We ran r2SCAN on a neutral As vacancy (site 3 of 5) in InGa4As5 in Cm (30-atom cell, from the pure elements) (remark: doubtful) and found that its formation energy is 3.51 eV.